DFT results

## TaNb3Al12 (P2/m)
optB86b-vdW results
mean density of states in a window of roughly ±0.4 eV centred on EF: 0.174 states/eV per atom

## TiCrIrZn (F-43m), (110) surface, 10.7 Å film
PBEsol results
γ_surf: 2.45 J/m²